Calculated properties

orthorhombic TaMo<sub>2</sub>TiSi<sub>4</sub> (Pmm2) | vdW-DF2 | V/N 16.3 Å³/atom
LaRhP (I41md), -1.6% uniaxial strain along [110] | DFT-r2SCAN | cell length a 4.121 angstrom | c-axis length 14.45 angstrom | mass per unit volume 7.387 g/cc | ⟨d<sub>NN</sub>⟩ 2.627 angstrom | minimum first-shell distance around P 2.388 angstrom | longest P bond length in the first coordination shell 2.404 angstrom; vs lab value: unstrained LaRhP (I41md): a = 4.185 Å
tetragonal In<sub>2</sub>Au<sub>2</sub>Lu (I4/mmm), constrained to the LaAu<sub>2</sub>In<sub>2</sub> lattice | DFT-PBEsol | ρ × λ parallel to the c axis 13.43 10⁻¹⁶ Ω m²
monoclinic Be<sub>2</sub>Rb<sub>2</sub>Br<sub>5</sub>Cl (Cm) | DFT-r2SCAN | formation energy per atom -1.69 eV per atom
In5GaTe4 (C2/m) | DFT-r2SCAN | mass per unit volume 6.392 g/cc | ⟨d<sub>NN</sub>⟩ 3.056 angstrom | cell length a 18.54 angstrom | lattice parameter b 4.334 angstrom | c-axis length 7.534 angstrom | β angle of the conventional unit cell 97.73 °
tetragonal Mg<sub>4</sub>CsSb<sub>3</sub> (P4/mmm) | MACE-MPA-0 (machine-learned potential) | elastic constant C<sub>44</sub> 11.10 GPa | ν<sub>VRH</sub> 0.275 | isotropic aggregate V<sub>P</sub> 3.369 km/s | polycrystalline transverse sound velocity 1.876 km/s | Θ<sub>D</sub> (elastic) 193.9 K
chalcopyrite SnMgP<sub>2</sub> | r²SCAN+rVV10 (remark: doubtful: it includes the strain energy of another functional's geometry) | formation energy per atom -0.40 eV per atom
MgPd2Ga (P63/mmc) | DFT-PBEsol | room-temperature resistivity 9.1 micro-ohm cm
tetragonal MoTi<sub>2</sub>Cd (P4/mmm) | DFT-r2SCAN | ρ × λ parallel to the c axis 13.05 10⁻¹⁶ Ω m²
monoclinic ordered Mg<sub>0.25</sub>Zn<sub>0.75</sub>Se (Pm) | DFT-HSE06 | K<sub>0</sub> 58 GPa
trigonal HfAgCsF<sub>6</sub> (P312), shear strain of +6.75% between the [1-100] and [11-20] directions | DFT-r2SCAN | strain energy E<sub>s</sub> 0.971 meV atom⁻¹ | shear stress 0.236 GPa
SrMgIn2 (Fm-3m) | SevenNet-0 (machine-learned potential) | K<sub>0</sub> 34 GPa
orthorhombic Zn<sub>3</sub>PtCuMg (Amm2) | DFT-r2SCAN | N(E) within ~0.4 eV of E<sub>F</sub> 0.340 states/eV per atom | ω<sub>max</sub>(Γ) of the simulation cell 305.1 cm⁻¹ | alloy formation enthalpy from the P6/mmm parent compounds MgPt<sub>2</sub>Zn<sub>3</sub> and MgCu<sub>2</sub>Zn<sub>3</sub> -26.54 meV atom⁻¹
SnSiO4 (Cmmm), -4.5% biaxial strain in the (001) plane, other dimensions held | SevenNet-l3i5 (machine-learned potential) | strain energy E<sub>s</sub> 59.28 meV atom⁻¹ | average in-plane normal stress (+ tensile, − compressive) -20.92 GPa
orthorhombic ZnAuCsSe<sub>2</sub> (Cmme), shear strain of +3.38% between the [001] and [100] directions | MACE-MPA-0 (machine-learned potential) | strain energy E<sub>s</sub> 1.178 meV atom⁻¹ | shear stress 0.359 GPa
monoclinic PbSnLi<sub>2</sub>Br<sub>6</sub> (Pm) | DFT-HSE06 | formation energy per atom -1.25 eV per atom
cubic gold(I) nitride (Au<sub>3</sub>N) (Pm-3m) | HISS | theoretical lowest direct band-gap energy E<sub>dir</sub> 1.876 eV | orientationally averaged effective hole mass (harmonic average) 0.192 m₀ | G<sub>VRH</sub> 31.54 GPa | Young's modulus (Voigt–Reuss–Hill average) 86.70 GPa | elastic constant C<sub>11</sub> 203.4 GPa | elastic constant C<sub>12</sub> 71.08 GPa
anatase titanium dioxide (I4<sub>1</sub>/amd), uniaxially strained by +1.5% along [110] | PET-MAD-S 1.6 (machine-learned potential) | strain energy E<sub>s</sub> 1.293 meV atom⁻¹ | uniaxial normal stress (compression negative) 2.433 GPa
triclinic PtNa<sub>2</sub>I<sub>4</sub>Br<sub>2</sub> (P-1) | PET-MAD-S 1.6+D3(BJ) (machine-learned potential) | V/N 31.9 Å³/atom
Sc3AlSi2 (Immm), +2.25% shear strain between [100] and [010] | optPBE-vdW | theoretical E<sub>gap</sub> 0.00 eV
cubic AuCaSrSb (F-43m) | DFT (LDA) | V/N 26.3 Å³/atom
rhombohedral ordered Ga<sub>0.75</sub>Al<sub>0.25</sub>As (R3m) | DFT-HSE06 | theoretical lowest direct band-gap energy E<sub>dir</sub> 1.588 eV; vs lab value: Ga0.75Al0.25As (alloy, F-43m): band gap = 1.81 eV (film, 300 K, direct, reflectivity)
hexagonal magnesium boron nitride (Mg<sub>3</sub>BN<sub>3</sub>) (P6<sub>3</sub>/m) | DFT-r2SCAN (remark: without LO-TO splitting) | highest-frequency Γ mode without LO–TO splitting 1003 cm⁻¹
NaMg2GaO4 (I-42m) | DFT (LDA) | theoretical E<sub>gap</sub> 3.06 eV